Computed values

| Formula | Case | Theory | Remark | Shortest bond from adsorbate Ta to surface Ta [Å] | Minimum adsorbate–surface C–Ta distance [Å] | d_max(Ta-C) within the adsorbate [Å] | d_max(C-H) within the adsorbate [Å] |
|---|---|---|---|---|---|---|---|
| Ta(CH3)2 adsorbed on Al-terminated Al3Ta(110) precovered with 17.9 Ta per nm² | 1.4 nm² cell | rev-vdW-DF2 | the surface itself rearranges; the layer rearranges into a lower form than its reference; an adsorbed state may be short-lived | 2.66 | 2.31 | 2.39 | 1.12 |